ωB97X-D3(BJ) run on gaseous GaMe2(OAc), name: (acetato)dimethylgallium finished: Ga Hirshfeld charge = 0.53 e, charge per CH3 ligand (Hirshfeld) = -0.15 e, Hirshfeld charge on the acetato ligand = -0.24 e
ωB97X-D3(BJ) run on gaseous GaO2⁺, triplet, cation of: gallium dioxide (remark: a ground state's spin is unsure) finished: Ga Hirshfeld charge = 1.13 e, Hirshfeld charge on each O atom = -0.07 e, integrated spin density on the Ga atom (Hirshfeld partitioning) = 0.09, spin population (Hirshfeld) of each oxygen atom = 0.95